Calculated properties

Formula	System	Functional	Remark	Lower end of the Ru–Ru bond-length range [Å]	max. Ru-Ru bond distance [Å]	Length of the Ru-Cl bond to the adsorbed species [Å]	Length of the Ru-W bond to the adsorbed species [Å]
uncovered (0001) face of ruthenium	surface Ru atom (bonded to 9 Ru, and to Cl and W of the adsorbate; 0.1 Å above the adsorbate-free surface's top heavy atom; one of 2 alike) beside the adsorbed product of the step WCl5 → WCl4* + Cl*, 0.99 nm⁻² coverage	r2SCAN+rVV10	the product may have lower forms	2.59	2.83	2.41	2.79